Simulation summary

Within SevenNet-0 (machine-learned potential), Co$_4$MgCa in F$\bar{4}$3m is found to have a Hill shear modulus of 26.77 GPa, a Young's modulus (Voigt–Reuss–Hill average) of 73.64 GPa, a C$_{11}$ of 126.1 GPa, a C$_{12}$ of 84.87 GPa, a C$_{44}$ of 31.87 GPa and a ν$_{VRH}$ of 0.376.
Lu$_2$SSe$_2$ in Immm (+1% uniaxial deformation along [001]) was studied in AM05, where its m$_e$* equals 0.35 m_e.
Within N12, Y$_2$ZnGeN$_4$ in I$\bar{4}$2m is found to have a C$_{13}$ of 109.7 GPa, a C$_{33}$ of 157.8 GPa, a C$_{44}$ of 37.09 GPa, a ν$_{VRH}$ of 0.372, a longitudinal sound velocity v$_l$ (polycrystalline) of 5.685 km s⁻¹ and a transverse sound velocity v$_t$ of the polycrystalline aggregate of 2.563 km s⁻¹.
Within MACE-MPA-0 (machine-learned potential), GaMnSc$_2$ in P4/mmm is found to have an enthalpy of formation of -0.33 eV atom⁻¹.
Within SevenNet-0 (machine-learned potential), PdZnLa$_4$N$_4$ in Cmmm is found to have a cell volume per atom of 18.3 A^3/atom.
Mo$_2$VSiN$_2$ in P4mm was studied in PET-OMat-S (machine-learned potential) (remark: without LO-TO splitting), where its highest phonon wavenumber at q = 0 (without LO–TO splitting) equals 571 cm⁻¹.
Os2PO5 in I41/amd (-1% uniaxial strain along [001]) was studied in PET-MAD-S 1.6 (machine-learned potential), where its cell volume per atom equals 11.6 A^3/atom.
Hf7Mo in I4/mmm was studied in optB86b-vdW (remark: doubtful: it includes the strain energy of another functional's geometry), where its enthalpy of formation equals 0.11 eV atom⁻¹.
rutile tungsten dioxide in P4$_2$/mnm (at a pressure of 1.5 GPa) was studied in r²SCAN, where its unit-cell edge length a equals 4.972 angstrom, its c equals 2.681 angstrom, its ρ equals 10.81 g/cm^3, its average nearest-neighbor distance equals 1.966 angstrom, its shortest O–neighbor distance in the first coordination shell equals 1.966 angstrom and its longest O–X distance (X = first-shell neighbor) equals 2.049 angstrom. Experimentally, WO2 (monoclinic, P21/c) at ambient pressure has a density of 10.82 g/cm³ (X-ray density).
Cd$_2$BaCs$_2$Se$_4$ in C2/m was studied in PBEsol, where its cell volume per atom equals 34.2 A^3/atom.
Within SevenNet-0 (machine-learned potential), NiCo$_2$Ti$_3$Si$_3$ in Cm (biaxial ε$_∥$ = +0.75%, (001) plane) is found to have a cell volume per atom of 14.7 A^3/atom.
Within MACE-MPA-0 (machine-learned potential), ordered In$_{0.8}$Ga$_{0.2}$P in R$\bar{3}$m (remark: without LO-TO splitting) is found to have a highest phonon wavenumber at q = 0 (without LO–TO splitting) of 250 cm⁻¹.
Within PBEsol, rutile TiO2 in P42/mnm is found to have an enthalpy of formation of -3.14 eV atom⁻¹. When it is measured, the formation enthalpy is -226 kcal/mol, or -3.27 eV/atom (rutile, 298 K).
SnTi$_2$ in P6$_3$/mmc (+3.6% shear, axes [1$\bar{1}$00] and [0001]) was studied in PBEsol, where its strain energy equals 3.854 meV atom⁻¹ and its τ$_{shear}$ equals 1.929 GPa.
BiSn$_2$LaO$_6$ in R$\bar{3}$ (+0.5% uniaxial deformation along [11$\bar{2}$0]) was studied in r²SCAN, where its m$_e$* equals 0.83 m_e.
Pd$_2$Ni$_2$GeTa in P4mm was studied in r²SCAN, where its N(E) within ~0.2 eV of E$_F$ equals 0.371 states/eV per atom.